Calculated properties

DD-PBE0 on HSE06 geometries run on wurtzite GaN [P63mc], Cr on Ga's site, charge 0, spin 3/2, about C1 symmetry, nucleus: Ga with 4 N at 1.95 to 1.96 Å, 3.2 Å from the atom with the most spin, mean of 2 alike (remark: the isotropic part lacks core polarization) finished: A_iso(⁶⁹Ga) = 24.4 MHz, b(⁶⁹Ga) (axial hf term, A∥ = a + 2b) = 1.34 MHz
r²SCAN + Boltzmann transport with a constant mean free path run on cubic Laves phase HfNi2, r2SCAN structure (remark: not checked against measurements) finished: transverse orbital magnetoresistance ratio averaged over three axes for field times mean free path of 100 T nm = 1.3 %, transverse orbital magnetoresistance ratio averaged over three axes for field times mean free path of 1000 T nm = 50 %, ordinary (orbital) longitudinal magnetoresistance averaged over three axes at a field–mean-free-path product of 100 T nm = 0.36 %, ordinary (orbital) longitudinal magnetoresistance averaged over three axes at a field–mean-free-path product of 1000 T nm = 5.7 %
ωB97M-V//r²SCAN+rVV10 run on amorphous Si3N4 with 4.3×10¹⁴ cm⁻² NH2 and 4.3×10¹⁴ cm⁻² NH, reaction N-H* + Mo(MeCp)(CO)2(NO) → N-Mo(CO)2(NO)* + MeCpH (Mo(MeCp)(CO)2(NO) = dicarbonyl(methylcyclopentadienyl)(nitrosyl)molybdenum), 1.16 nm² cell (remark: r2SCAN+rVV10 missed its lab check on barriers; its edge-sharing tetrahedra may be unusually reactive; one patch of a glass that a learned potential made; the slab has a lower form) finished: ΔE‡ (from the adsorbed state) = 1.83 eV, ΔE‡ relative to the separated reactants = 0.86 eV
r²SCAN+rVV10 run on polar orthorhombic (Pca21) ZrO2 with Y on 6.25% of the cation sites and compensating vacancies on 1.56% of the O sites, (111) film at -1% biaxial strain, one quasi-random Zr30Y2O63 cell (remark: not checked against measurements) finished: a-axis lattice parameter = 5.253 Å, b-axis lattice parameter = 5.060 Å, lattice constant c = 5.103 Å
r²SCAN+rVV10 run on Pca2₁ ZrO2 with 12.5% In on cation sites, compensated by vacancies on 3.12% of O sites, stress-free, one quasi-random Zr28In4O62 cell finished: average low-frequency dielectric constant at constant strain = 25.5, static dielectric constant along the long a axis at fixed strain = 21.1, b-axis static k value at fixed strain = 24.9, clamped static relative permittivity along the polar axis c = 30.4
r²SCAN-D4/SMD//B3LYP-D4 with 12 explicit outer waters run on aqueous half-reaction [Cu(C6H4NO2)(H2O)4]⁺ + e⁻ ⇌ [Cu(C6H4NO2)(H2O)] + 3 H2O, ligand, in any protonation state: picolinate (remark: the method's mean absolute error on like measurements is 0.30 V) finished: standard electrode potential vs SHE = -0.08 V
r²SCAN run on tetragonal Nb4N3 [I4/mmm, no. 139], vacancy-assisted aluminum migration, on Nb's site, paired with a vacancy of Nb (remark: not checked against measurements) finished: solute–vacancy binding energy (positive = attractive) = 0.19 eV
LDA run on α-In2Se3-structured In2S3 single layer, at +4% biaxial strain, relaxed from a polar start, fourfold metal below and sixfold above (remark: not checked against measurements) finished: energy of the valence band top measured from the vacuum level above = -7.250 eV, conduction band minimum relative to the top vacuum level = -6.372 eV
r²SCAN run on Cl on O's site in amorphous In-Ga-Zn oxide (In:Ga:Zn = 2:1:1), at an O site originally bonded to Zn at 1.94 Å, In at 2.12 Å, In at 2.14 Å, In at 2.19 Å (remark: a learned potential made the glass; not checked against measurements; one site in one model; includes a lasting rearrangement of the glass) finished: energy of reaction of ½Cl2 with the oxygen vacancy of charge 0 to give a filled site of charge +1 (Fermi level at the bottom of the conduction band, negative if energetically favourable) = -2.22 eV, energy of reaction of ½Cl2 with the oxygen vacancy of charge +2 to give a filled site of charge +1 (Fermi level at the bottom of the conduction band, negative if energetically favourable) = -2.10 eV
LAK on r²SCAN geometries run on amorphous In-Ga oxide (In:Ga = 3:1), O atom (bonded to 3 In; to 3 In and 1 Ga without the defect; 2.68 Å from the defect) at an O vacancy (charge +2; the missing O was bonded to 4 In; nearest metals In at 2.4 Å, In at 2.5 Å, In at 2.6 Å, In at 3.1 Å and In at 3.2 Å) (remark: such values missed their lab check; a learned potential made the glass; includes a lasting rearrangement of the glass) finished: ¹⁷O NMR quadrupolar coupling parameter C_Q = 3.03 MHz
r²SCAN+rVV10 run on zinc blende Al0.75Sc0.25N with Y on 12.5% of the cation sites, stress-free, one quasi-random Al30Sc12Y6N48 cell finished: mean Al charge state from Bader partitioning, positive for electron loss = 2.48 e, mean Sc charge state from Bader partitioning, positive for electron loss = 1.86 e, mean Y charge state from Bader partitioning, positive for electron loss = 1.94 e, mean N charge state from Bader partitioning, positive for electron loss = -2.26 e
r²SCAN+rVV10 run on Pt(111)/w-Al0.67Sc0.33N(0001)/Pt(111) capacitor in short circuit, 8 cation planes thick, ordered alloy with zigzag chains of the rarer cation, at -1% biaxial strain, fcc Pt strained to fit the film, abrupt single-domain model, at the interface that the polarization points toward (remark: not checked against measurements) finished: 2D density of Al(film)···Pt(electrode) close contacts = 7.4 per nm², shortest distance from a film aluminum atom to an electrode platinum atom = 2.51 Å, average Al(film)–Pt(electrode) bond length = 2.54 Å, 2D density of Sc(film)···Pt(electrode) close contacts = 14.8 per nm², shortest distance from a film scandium atom to an electrode platinum atom = 2.71 Å, average Sc(film)–Pt(electrode) bond length = 3.11 Å